Computed values

[PBEsol] a-SiO2 terminated by OH at an areal density of 4.1 nm⁻², band of the N-C stretch of CH3 bonded to N (mixed with the N-C stretch of CH2 bonded to C and N; the higher in wavenumber of 2 such; one mode per cell) at the reacting site before the step O-H* + O-Hf(NEtMe)3* → (O)2Hf(NEtMe)2* + HNEtMe (earlier: Hf(NEtMe)4 binds at O-H and loses NEtMe as HNEtMe), lateral cell size 1.5 nm² (remark: not checked against measurements; one small patch, and a learned potential made the glass; rough, from few k-points): I_IR per cell (in-plane, x + y) = 56 km/mol
[rev-vdW-DF2] hydroxylated monoclinic HfO2(-111), with 2.3 terminal OH and 2.3 bridging OH per nm², band of the antisymmetric C-H stretch of CH3 bonded to S (2 modes per cell) at the reacting site after the step OH* + MeSO3H → O3SMe* + H2O, 1.3 nm² cell (remark: not checked against measurements; the product may have lower forms): IR intensity per cell with the field normal to the surface = 0.0 km/mol